With PBEsol, we obtain for monoclinic ordered Ge0.25Si0.75O2 [No. 12] an electron effective mass m* of 0.43 m₀. Calculations on Al4P2AsSb [Cm] with PBE (remark: doubtful) yield an electron effective mass m* of 0.32 m₀. With GFN1-xTB (tight binding), we obtain for MoSSe [P-6m2] (+4.5% shear strain between [11-20] and [1-100]) an electron effective mass m* of 0.82 m₀. Calculations on high-temperature tetragonal NbPO5 with r2SCAN yield an electron effective mass m* of 1.80 m₀. With LDA, we obtain for a two-dimensional structure of Ge1 Se1 an electron effective mass m* of 0.09 m₀. With PBE, we obtain for monoclinic ordered Ga0.5Sc0.5N [No. 8] an electron effective mass m* of 0.36 m₀. With PBEsol, we obtain for InGaAlN3 [Cmc21] (+1.5% biaxial strain in the (010) plane, other dimensions held) an electron effective mass m* of 0.15 m₀. Calculations on tetragonal Ba1 O9 Sn3 Sr2 [No. 123] (+1.6% biaxial strain in the (001) plane) with PBEsol yield an electron effective mass m* of 0.17 m₀. With GFN1-xTB (tight binding), we obtain for monoclinic ordered MoS0.25Se1.75 [No. 6] (-2.4% uniaxial strain along [100]) (remark: doubtful: it relaxed to a cell whose proportions differ from the given one's by over 8%) an electron effective mass m* of 1.12 m₀. With rev-vdW-DF2, we obtain for monoclinic Mn1 Ni1 P2 S6 [No. 5] (remark: doubtful: the gap is so narrow that the bands may be inverted) an electron effective mass m* of 1.08 m₀. Calculations on tetragonal Ba1 O6 Pb1 Sn2 [No. 123] with PBE+U yield an electron effective mass m* of 0.21 m₀. With PBE+D3, we obtain for orthorhombic ordered AlP0.25Sb0.75 [No. 25] an electron effective mass m* of 0.19 m₀. Calculations on orthorhombic ordered Hf0.5Zr0.5O2 [No. 18] with LAK yield an electron effective mass m* of 1.63 m₀. Calculations on a two-dimensional structure of Mo1 Se3 Te1 W1 with PBEsol yield an electron effective mass m* of 0.52 m₀. With PBEsol, we obtain for tetragonal BaTiO3 [No. 99] (-4.5% uniaxial strain along [001], other dimensions held) an electron effective mass m* of 0.60 m₀. Measurements on unstrained BaTiO3 (P4mm) find an electron mass of 6.5 m_e. With PBEsol, we obtain for Sc2InAlO6 [R3] (on the lattice of Sc2GaAlO6) an electron effective mass m* of 0.53 m₀. With LDA, we obtain for 2H-PbI2 [No. 164] (-2.4% biaxial strain in the (0001) plane) an electron effective mass m* of 0.27 m₀. Calculations on MgCd3Se4 [Amm2] (+1.5% uniaxial strain along [100]) with PBE yield an electron effective mass m* of 0.09 m₀. Calculations on phenacite-type Ge3N4 with WC yield an electron effective mass m* of 0.23 m₀. Calculations on tetragonal Al1 N5 Sc2 Y2 [No. 139] with PBE (remark: doubtful: the gap is so narrow that the bands may be inverted) yield an electron effective mass m* of 0.18 m₀. With GFN1-xTB (tight binding), we obtain for α-Si3N4 an electron effective mass m* of 0.85 m₀. As measured, Si3N4 (amorphous) has an electron mass of 0.5 m_e (film, approximate value). Calculations on tetragonal Ag1 Cl2 Rb1 [No. 123] with PBE yield an electron effective mass m* of 0.33 m₀. With optB88-vdW, we obtain for Ti2N2ClBr [Pmm2] an electron effective mass m* of 0.36 m₀. With SCAN, we obtain for trigonal Ga1 Sb2 Sc1 [No. 156] (remark: doubtful) an electron effective mass m* of 0.07 m₀.